{"formula": "TlCrTe2", "sg": "#164", "case": "(0001) face, outermost layer a half layer of Tl, subsurface Te", "xc": "r²SCAN+rVV10", "outer atoms move out from slab middle (Tl) [Å]": -0.36}
{"formula": "TbH2Br", "sg": "#166", "case": "(0001) face, outermost layer Br, subsurface Tb", "xc": "r²SCAN+rVV10", "outer atoms move out from slab middle (Br) [Å]": 0.00}
{"formula": "CuAsO3", "sg": "#148", "case": "(2-1-19) face, outermost layer O, subsurface Cu2As2O4", "xc": "r2SCAN", "outer atoms move out from slab middle (O) [Å]": -0.45}
{"formula": "BiAl(BO3)2", "sg": "#5", "case": "(10-1) face, outermost layer O, subsurface O and O", "xc": "r2SCAN", "outer atoms move out from slab middle (O) [Å]": -0.39}
{"formula": "BaYAuTeSe2", "sg": "#63", "case": "(001) face, outermost layer a half layer of BaAuTe, subsurface Se", "xc": "r²SCAN+rVV10", "outer atoms move out from slab middle (Ba) [Å]": -0.76, "outer atoms move out from slab middle (Te) [Å]": 0.54, "outer atoms move out from slab middle (Au) [Å]": -0.48}
{"formula": "rubidium hexafluorouranate(IV)", "sg": "#63", "case": "(010) face, outermost layer 2 F, subsurface 2 Rb", "xc": "r²SCAN+U", "outer atoms move out from slab middle (F) [Å]": -0.13}
{"formula": "Sr6YSc(BO3)6", "sg": "R-3", "case": "(10-11) surface, ending in half a plane of ScO2 over O", "xc": "r2SCAN", "outer atoms move out from slab middle (Sc) [Å]": -0.07}
{"formula": "Ca3SiO", "sg": "#74", "case": "(121) face, outermost layer 2 Ca, subsurface Ca", "xc": "r2SCAN", "remark": "The ionisation energy lies outside the usual range, so it may be wrong", "outer atoms move out from slab middle (Ca) [Å]": -0.31}
{"formula": "Sr2LaSbO6", "sg": "#14", "case": "(10-1) face, outermost layer O, subsurface O and O", "xc": "r2SCAN", "outer atoms move out from slab middle (O) [Å]": -0.39}
{"formula": "fcc indium", "case": "(110) face, outermost layer In, subsurface In", "xc": "r2SCAN", "outer atoms move out from slab middle (In) [Å]": -0.19}
{"formula": "La2AuSn2", "sg": "#12", "case": "(20-1) face, outermost layer La, subsurface LaSn", "xc": "r2SCAN", "outer atoms move out from slab middle (La) [Å]": -0.29}
{"formula": "zinc telluride", "sg": "#181", "case": "(10-11) face, outermost layer a half layer of Zn, subsurface Zn and Te", "xc": "r²SCAN+rVV10", "outer atoms move out from slab middle (Zn) [Å]": -0.77}
{"formula": "NbO-type tungsten mononitride", "case": "(110) face, outermost layer a half layer of W2N2, subsurface WN", "xc": "r2SCAN", "outer atoms move out from slab middle (W) [Å]": -0.29, "outer atoms move out from slab middle (N) [Å]": 0.12}
{"formula": "Al2(CN2)3", "sg": "R-3c", "case": "(11-20) surface, ending in CN4 over 2 C", "xc": "r2SCAN", "outer atoms move out from slab middle (C) [Å]": 0.03, "outer atoms move out from slab middle (N) [Å]": -0.01}
{"formula": "BaTi4(PO4)6", "sg": "R-3", "case": "(0001) surface, ending in Ti over 3 O", "xc": "r2SCAN", "outer atoms move out from slab middle (Ti) [Å]": -0.49}
{"formula": "AgInCr4Se8", "sg": "#216", "case": "(110) face, outermost layer Cr, subsurface 2 Se", "xc": "r2SCAN", "outer atoms move out from slab middle (Cr) [Å]": -0.21}
{"formula": "Fe3B2", "sg": "#127", "case": "(100) face, outermost layer Fe, subsurface B", "xc": "r2SCAN", "outer atoms move out from slab middle (Fe) [Å]": -0.16}
{"formula": "InAl4Sb5", "sg": "#44", "case": "(110) face, outermost layer a half layer of In, subsurface Sb", "xc": "r²SCAN+rVV10", "outer atoms move out from slab middle (In) [Å]": -0.83}
{"formula": "HoNiSi2", "sg": "#63", "case": "(001) face, outermost layer HoNiSi2, subsurface HoNiSi2", "xc": "r2SCAN", "outer atoms move out from slab middle (Ho) [Å]": -0.05, "outer atoms move out from slab middle (Ni) [Å]": -0.01, "outer atoms move out from slab middle (Si) [Å]": 0.05}
{"formula": "C2H12F6N2O6P2U2", "sg": "#2", "case": "(011) face, outermost layer HF, subsurface H and O", "xc": "r²SCAN+rVV10", "outer atoms move out from slab middle (H) [Å]": -0.01, "outer atoms move out from slab middle (F) [Å]": -0.17}
{"formula": "MnSO3·3H2O", "sg": "#14", "case": "(10-1) face, outermost layer H (out of OH), subsurface OH, OH, S, O (out of OH), H, O, Mn, OH2, O, O, OH2, Mn, O, H, OH, S, OH, OH, OH, OH, S, OH and H", "xc": "r²SCAN+U+rVV10", "outer atoms move out from slab middle (H) [Å]": -1.61}
{"formula": "Pd5Ge", "sg": "C2/m", "case": "(110) surface, ending in Pd over Pd and Pd", "xc": "r2SCAN", "outer atoms move out from slab middle (Pd) [Å]": -0.20}
{"formula": "Sr3Al2Bi4", "sg": "#15", "case": "(100) face, outermost layer Al, subsurface Bi", "xc": "r²SCAN+rVV10", "outer atoms move out from slab middle (Al) [Å]": -0.67}
{"formula": "orthorhombic rhodium germanide", "case": "(011) face, outermost layer Ge, subsurface Rh", "xc": "r2SCAN", "outer atoms move out from slab middle (Ge) [Å]": -0.25}